Simulation summary

HSE06 + Boltzmann transport with a constant mean free path gives Hg (mercury) (#191) (cell and coordinates from the r²SCAN meta-GGA) (remark: the same calculation in r2SCAN missed its lab check; the lattice has imaginary phonons at 295 K in one or more functionals) an apparent carrier density 1/(e·abs(⟨R_H⟩)) at 295 K of 0.596 ×10²² cm⁻³ and a μ_H(295 K) per nm of mean free path of 3.91 cm²/(V s).
PBEsol + Boltzmann transport with a constant mean free path predicts that full-Heusler ScNi2Sn (cell and coordinates from the r²SCAN meta-GGA) (remark: the same calculation in r2SCAN missed its lab check) has an apparent carrier density 1/(e·abs(⟨R_H⟩)) at 295 K of 5.19 ×10²² cm⁻³ and a μ_H(295 K) per nm of mean free path of 0.974 cm²/(V s).
HSE06 + Boltzmann transport with a constant mean free path gives LaMgCu2 (P63/mmc) (r2SCAN structure) (remark: the same calculation in r2SCAN missed its lab check; so anisotropic that a polycrystal's value can lie far from the mean) an apparent carrier density 1/(e·abs(⟨R_H⟩)) at 295 K of 4.59 ×10²² cm⁻³ and a μ_H(295 K) per nm of mean free path of 1.04 cm²/(V s).
PBEsol + Boltzmann transport with a constant mean free path predicts that LuRu (#221) (cell and coordinates from the r²SCAN meta-GGA) (remark: the same calculation in r2SCAN missed its lab check) has an apparent carrier density 1/(e·abs(⟨R_H⟩)) at 295 K of 5.45 ×10²² cm⁻³ and a μ_H(295 K) per nm of mean free path of 1.74 cm²/(V s).
LAK + Boltzmann transport with a constant mean free path predicts that Lu7Te (#63) (r2SCAN-optimized geometry with lattice parameters a < b < c) (remark: the same calculation in r2SCAN missed its lab check; a lower, magnetic state may exist; so anisotropic that a polycrystal's value can lie far from the mean) has an apparent carrier density 1/(e·abs(⟨R_H⟩)) at 295 K of 2.13 ×10²² cm⁻³ and a μ_H(295 K) per nm of mean free path of 1.09 cm²/(V s).
r²SCAN + Boltzmann transport with a constant mean free path gives Ni3InN (Pm-3m) (r2SCAN structure) (remark: this method missed its lab check) an apparent carrier density 1/(e·abs(⟨R_H⟩)) at 295 K of 0.953 ×10²² cm⁻³ and a μ_H(295 K) per nm of mean free path of 3.20 cm²/(V s).
PBEsol + Boltzmann transport with a constant mean free path predicts that B2 YAu (#221) (cell and coordinates from the r²SCAN meta-GGA) (remark: the same calculation in r2SCAN missed its lab check) has an apparent carrier density 1/(e·abs(⟨R_H⟩)) at 295 K of 7.27 ×10²² cm⁻³ and a μ_H(295 K) per nm of mean free path of 0.701 cm²/(V s).
PBEsol + Boltzmann transport with a constant mean free path predicts that LaRuSi3 (I4mm) (r2SCAN structure) (remark: the same calculation in r2SCAN missed its lab check) has an apparent carrier density 1/(e·abs(⟨R_H⟩)) at 295 K of 4.98 ×10²² cm⁻³ and a μ_H(295 K) per nm of mean free path of 0.740 cm²/(V s).
PBEsol + Boltzmann transport with a constant mean free path gives Ba (barium) (#229) (cell and coordinates from the r²SCAN meta-GGA) (remark: the same calculation in r2SCAN missed its lab check; the structure isn't fully relaxed) an apparent carrier density 1/(e·abs(⟨R_H⟩)) at 295 K of 0.684 ×10²² cm⁻³ and a μ_H(295 K) per nm of mean free path of 3.35 cm²/(V s).
r²SCAN + Boltzmann transport with a constant mean free path predicts that CaSi2 (I41/amd) (r2SCAN structure) (remark: this method missed its lab check; the bands' parts of the mean Hall coefficient nearly cancel, so unequal scattering could change even its sign) has an apparent carrier density 1/(e·abs(⟨R_H⟩)) at 295 K of 5.02 ×10²² cm⁻³ and a μ_H(295 K) per nm of mean free path of 0.578 cm²/(V s).
r²SCAN with spin–orbit coupling + Boltzmann transport with a constant mean free path gives Lu3Ru2Ge3 (#63) (r2SCAN-optimized geometry with lattice parameters a < b < c) (remark: the same calculation in r2SCAN missed its lab check; so anisotropic that a polycrystal's value can lie far from the mean) an apparent carrier density 1/(e·abs(⟨R_H⟩)) at 295 K of 0.926 ×10²² cm⁻³ and a μ_H(295 K) per nm of mean free path of 1.99 cm²/(V s).
r²SCAN + Boltzmann transport with a constant mean free path gives ZrCuGe (#62) (r2SCAN-optimized geometry with lattice parameters b < a < c) (remark: this method missed its lab check) an apparent carrier density 1/(e·abs(⟨R_H⟩)) at 295 K of 2.37 ×10²² cm⁻³ and a μ_H(295 K) per nm of mean free path of 1.32 cm²/(V s).
r²SCAN with spin–orbit coupling + Boltzmann transport with a constant mean free path predicts that Zr3Cu4Si6 (I4/mmm) (r2SCAN structure) (remark: the same calculation in r2SCAN missed its lab check; so anisotropic that a polycrystal's value can lie far from the mean) has an apparent carrier density 1/(e·abs(⟨R_H⟩)) at 295 K of 1.95 ×10²² cm⁻³ and a μ_H(295 K) per nm of mean free path of 1.32 cm²/(V s).
HSE06 + Boltzmann transport with a constant mean free path gives KZrS2 (#166) (cell and coordinates from the r²SCAN meta-GGA) (remark: the same calculation in r2SCAN missed its lab check; the lattice has imaginary phonons at 295 K in one or more functionals; so anisotropic that a polycrystal's value can lie far from the mean; numerically unsure, as it hardly conducts in one direction) an apparent carrier density 1/(e·abs(⟨R_H⟩)) at 295 K of 1.80 ×10²² cm⁻³.
PBEsol + Boltzmann transport with a constant mean free path predicts that δ-Pd2Al3 (#164) (cell and coordinates from the r²SCAN meta-GGA) (remark: the same calculation in r2SCAN missed its lab check) has an apparent carrier density 1/(e·abs(⟨R_H⟩)) at 295 K of 2.82 ×10²² cm⁻³ and a μ_H(295 K) per nm of mean free path of 1.56 cm²/(V s).
r²SCAN with spin–orbit coupling + Boltzmann transport with a constant mean free path gives Mg2Ir5ZnB2 (#127) (cell and coordinates from the r²SCAN meta-GGA) (remark: the same calculation in r2SCAN missed its lab check; so anisotropic that a polycrystal's value can lie far from the mean) an apparent carrier density 1/(e·abs(⟨R_H⟩)) at 295 K of 2.63 ×10²² cm⁻³ and a μ_H(295 K) per nm of mean free path of 1.61 cm²/(V s).